Computed values

Within the study of a defect in HSE06 (with r2SCAN's lattice and size correction), niobium replacing zirconium (Nb_Zr) in triclinic N2O11Zr7 (space group P1, triclinic) is found to have a defect acceptor ionization energy EA − EV calculated with HSE06 of 3.81 eV, a distance of the deepest charge transition level from the closer band edge, calculated with HSE06 of 1.32 eV and an impurity donor depth below the bottom of the conduction band with the HSE06 hybrid functional of 1.32 eV.
Within the study of a defect in HSE06 (with r2SCAN+rVV10's lattice and size correction), manganese replacing aluminum (Mn_Al) in monoclinic AlGaSe3 (space group Cc, monoclinic) is found to have a defect acceptor ionization energy EA − EV calculated with HSE06 of 0.63 eV and a distance of the deepest charge transition level from the closer band edge, calculated with HSE06 of 0.63 eV.
Within the study of a defect in HSE06 (with r2SCAN's lattice and size correction), P on Zr's site in ZrO2 (space group Pca21) is found to have a defect acceptor ionization energy EA − EV calculated with HSE06 of 3.10 eV, a distance of the deepest charge transition level from the closer band edge, calculated with HSE06 of 2.41 eV and a HSE06 phosphorus donor ionization energy of 2.41 eV.
Within the study of a defect in HSE06 (with r2SCAN's lattice and size correction), vanadium replacing silicon in tetragonal As4BeSi2Zn (space group I-4, tetragonal) is found to have a defect acceptor ionization energy EA − EV calculated with HSE06 of 0.23 eV and a distance of the deepest charge transition level from the closer band edge, calculated with HSE06 of 0.23 eV.
Within the study of a defect in HSE06 (in r2SCAN+rVV10's lattice), Ge vacancy in Bi2Ge2S5 (space group P-3m1) is found to have a defect acceptor ionization energy EA − EV calculated with HSE06 of 0.12 eV and a distance of the deepest charge transition level from the closer band edge, calculated with HSE06 of 0.12 eV.
Within the study of a defect in HSE06 (with r2SCAN+rVV10's lattice and size correction), germanium replacing aluminum (Ge_Al) in trigonal Al2Mg2S2Se3 (space group P-3m1, trigonal) is found to have a defect acceptor ionization energy EA − EV calculated with HSE06 of 0.96 eV, a distance of the deepest charge transition level from the closer band edge, calculated with HSE06 of 0.96 eV and a HSE06 germanium donor ionization energy of 1.59 eV.
Lanthanum replacing magnesium (La_Mg) in monoclinic Bi2MgO4 (space group C2/m, monoclinic) was studied in the study of a defect in HSE06 (with r2SCAN's lattice and size correction), where its defect acceptor ionization energy EA − EV calculated with HSE06 equals 3.16 eV, its distance of the deepest charge transition level from the closer band edge, calculated with HSE06 equals 0.15 eV and its HSE06 lanthanum donor ionization energy equals 0.15 eV.
Co on In's site in AgInS2 (space group Pna21) was studied in the study of a defect in HSE06 (in r2SCAN's lattice), where its defect acceptor ionization energy EA − EV calculated with HSE06 equals 0.20 eV and its distance of the deepest charge transition level from the closer band edge, calculated with HSE06 equals 0.20 eV.
Chromium replacing silicon (Cr_Si) in tetragonal BeCdP4Si2 (space group I-4, tetragonal) was studied in the study of a defect in HSE06 (with r2SCAN's lattice and size correction), where its defect acceptor ionization energy EA − EV calculated with HSE06 equals 0.85 eV and its distance of the deepest charge transition level from the closer band edge, calculated with HSE06 equals 0.85 eV.
Within the study of a defect in HSE06 (in r2SCAN+rVV10's lattice), cobalt replacing zinc (Co_Zn) in rhombohedral Se3TeZn4 (space group R3m, rhombohedral) is found to have a defect acceptor ionization energy EA − EV calculated with HSE06 of 1.51 eV and a distance of the deepest charge transition level from the closer band edge, calculated with HSE06 of 0.05 eV.
Fluorine replacing oxygen (F_O) in triclinic Bi7O18Ta3 (space group P1, triclinic) was studied in the study of a defect in HSE06 (with r2SCAN's lattice and size correction), where its defect acceptor ionization energy EA − EV calculated with HSE06 equals 3.19 eV, its distance of the deepest charge transition level from the closer band edge, calculated with HSE06 equals 0.50 eV and its impurity donor depth below the bottom of the conduction band with the HSE06 hybrid functional equals 0.50 eV.
Within the study of a defect in HSE06 (with r2SCAN+rVV10's lattice and size correction), cobalt replacing zinc (Co_Zn) in tetragonal BeTe2Zn (space group P-4m2, tetragonal) is found to have a defect acceptor ionization energy EA − EV calculated with HSE06 of 1.56 eV and a distance of the deepest charge transition level from the closer band edge, calculated with HSE06 of 0.94 eV.